According to r²SCAN+rVV10, B2H6 adsorbed on bare Si0.5Ge0.5(100), with buckled dimers (p(2×2)) (coverage 0.82 per nm², intact) (remark: this method missed its lab check; one random arrangement of the alloy) has an E_slab+ads − E_slab − E_ads,free of -0.41 eV. At the RPBE-D3//r²SCAN+rVV10 level, MeOH adsorbed on amorphous Si3N4 with 4.3 NH2 and 4.3 NH per nm² (coverage 0.86 per nm², intact) (remark: not checked against measurements; one small patch, and a learned potential made the glass; the surface is metastable, as it has a lower form) shows an E_slab+ads − E_slab − E_ads,free of -0.74 eV.